First-principles data

- adsorbate-free W (110) facet, surface W atom (bonded to 10 W, and to 2 C and W of the adsorbate; 0.1 Å above the adsorbate-free surface's top heavy atom) beside intact adsorbed W(CO)6, areal coverage of 0.88 per square nanometer: r2SCAN ΔSCF on r2SCAN+rVV10 geometries (remark: its lab check passed, but had no case like this; partly dissociated, with a bond stretched by over 18%; at best metastable, as a reacted form is lower) binding energy of the W 4f7/2 photoemission line (zero at the Fermi level, calibrated using one measured line) 31.45 eV, XPS chemical shift of W 4f7/2 from the substrate component 0.06 eV, initial-state contribution to the W 4f7/2 core-level shift relative to the substrate peak 0.15 eV, core-hole screening contribution to the W 4f7/2 BE shift relative to the substrate signal -0.09 eV